Simulation summary

crystal & space group & theory & calculated electronic band gap E$_{g}$ in the nonpolar reference state [eV] \\
\hline
cesium tetrafluoroarsenate(III) & P2$_{1}$, monoclinic & r2SCAN & 5.02 \\